Computed values

In₂GaAlN₄ in Ama2 by GFN1-xTB (tight binding) => energy relative to the ordered I4̄ structure 24.37 meV/atom